Simulation summary

r2SCAN predicts that the Na_Al defect in YAl3N4 (Cm, #8) (chemically ordered alloy, 2a site, 4 N neighbors, mean bond length 1.95 Å) has a Bader charge of the Na atom in charge state 0 of 0.81 e, a Bader charge of the Na atom in charge state -1 of 0.81 e and a Bader charge of the Na atom in charge state -2 of 0.81 e.

PBEsol ΔSCF on r2SCAN+rVV10 geometries predicts that a surface Ni atom (bonded to 5 Si, and to I of the adsorbate; level with the adsorbate-free surface's top heavy atom) beside reacted SiH2I2 (split into SiH2 (on Ni and Si), I (on Ni) and I (on Si)) on clean (010) face of orthorhombic NiSi (Pnma, shortest axis b) (adsorbed at a surface density of 0.89 × 10¹⁴ per cm²) (remark: its lab check passed, but had no case like this; the thin slab distorts; the surface is metastable, as it has a lower form; its calibration, in a metal, may not carry over; other products may be lower) has an EB(Ni 2p3/2) (EF = 0, calibrated to one experimental line) of 852.66 eV.

DD-r2SCAN predicts that As migration by the interstitial mechanism in Si2N2O (Cmc21) (path: the lowest for long-range travel along one line, charge -1) (remark: a rival form or path lies close; not checked against measurements) has an activation volume for migration (positive when the barrier increases with pressure) of 10.5 Å3, a dE_m/dε for in-plane biaxial strain, (001) plane (ε > 0 in tension) of -168 meV/% and a strain derivative of the migration barrier for uniaxial stress along [100] (tensile strain positive) of -23 meV/%.

r2SCAN predicts that the asymmetric 61.9° grain boundary (1 -5 5)/(-7 -1 1) (Σ17) in bcc Mo has a largest interstitial void radius (void center to nearest nucleus) of 2.19 Å.